r2SCAN run on ScAu2Ge (Cmcm) finished: reflectance at 450 nm = 56 %, reflectance at 550 nm = 54 %, reflectance at 633 nm = 57 %, reflectance at 650 nm = 57 %
r2SCAN run on Ca8NiAg2 (C2/m) finished: ⟨V_Bader⟩(Ca) = 24.8 Å3, ⟨V_Bader⟩(Ni) = 49.5 Å3, ⟨V_Bader⟩(Ag) = 57.6 Å3